Computed values

Compound & Space group & System & Theory & Perpendicular distance d⊥ above the bulk-terminated terrace [angstrom] & Shortest bismuth-copper distance [angstrom] \\
\hline
Cu & #225 & foreign Bi atom on the (111) crystal face, unreconstructed vicinal (332), close-packed B-type steps (triangular microfacet), terrace width 11.7 Å, one Bi per 7.6 Å of step length, Bi adatom at an hcp terrace site & DFT (PBEsol) & 2.05 & 2.58 \\